the gas-phase dissociative ionization e⁻ + SiCl2(OH) → SiCl2 + OH⁺ + 2 e⁻ by CCSD(T)//ωB97X-D3(BJ) (remark: not checked against measurements) → thermochemical threshold energy at 0 K 16.47 eV
HCl adsorbate on Si–CH3-functionalized α-cristobalite SiO2(101) (Si–CH3: 4.9 nm⁻²), coverage 0.61 per nm², intact by RPBE-D3//r2SCAN+rVV10 (remark: not checked against measurements) → adsorption energy (negative if bound) -0.32 eV
Y-doped m-Hf0.5Zr0.5O2 (P21/c), 6.25 cat% Y, with 1.56% compensating O vacancies, stress-free, one quasi-random Hf15Zr15Y2O63 cell by DFT (r2SCAN) (remark: not checked against measurements) → mean optical permittivity 4.61
H transfer to the surface (SiH2Cl2* → SiHCl2* + H*) on the Si-terminated C54-TiSi2(111) slab with a preadsorbed Si adlayer of 8.8 atoms nm⁻², 1.36 nm² cell by RPBE//rev-vdW-DF2 → reverse activation barrier from the separately adsorbed products 1.55 eV, energy of the transition state relative to the gas-phase reactant 1.29 eV
gas-phase ion-pair formation e⁻ + Al(Me-amd) → Al⁺ + Me-amd⁻ + e⁻, Me-amd: N,N'-dimethylacetamidinato by PBE0-D3(BJ)//ωB97X-D3(BJ) (remark: not checked against measurements) → thermochemical threshold energy at 0 K 8.75 eV
fluorine substituting for oxygen in amorphous indium zinc oxide with In:Zn = 1:2, at an O site originally bonded to Zn at 1.88 Å, In at 2.03 Å, In at 2.05 Å by HISS (remark: a learned potential made the glass; not checked against measurements; one site in one model) → transition level below conduction band (+1/-1) -0.18 eV
regular As-As bond near the Al2O3/As-terminated In0.5Ga0.5As(001) interface, 1.2 Å into the In0.5Ga0.5As from interface 1, the upper As-terminated (001) face of In0.5Ga0.5As against Al2O3, total charge 0, reaction: among the atoms of As-As + H2, a step that breaks As-As and H-H and forms As-H and As-H by HSE06 + transition-state theory with a kT/h prefactor (remark: one path at one site in one model; a more direct path may be much lower; not checked against measurements) → log10 of the zero-point-corrected forward rate per second (at 125 °C) 0.3, log10 of the zero-point-corrected forward rate per second (at 400 °C) 5.7, log10 of the zero-point-corrected reverse rate per second (at 125 °C) 4.9, log10 of the zero-point-corrected reverse rate per second (at 400 °C) 8.4
gas-phase dissociative ionization e⁻ + GaH2(SMe) → GaH2⁺ + SMe + 2 e⁻ by r2SCAN-D4//ωB97X-D3(BJ) (remark: not checked against measurements) → thermochemical threshold energy at 0 K 10.63 eV